Simulation summary

Task: estimate the r2SCAN result for Cr4 Sc1 Ti1 [I-4m2].
Answer: magnetization M 0.00 μB per atom

Task: estimate the r2SCAN+U+rVV10 result for Cl1 I3 Ni2 [C2/m].
Answer: magnetization M 0.00 μB per atom

Q: What does r2SCAN give for Ca5PdO6 [C2/m]?
A: The magnetization M is 0.00 μB per atom.

Task: estimate the r2SCAN result for Mg4CrPd15 [P4/mmm].
Answer: magnetization M 0.00 μB per atom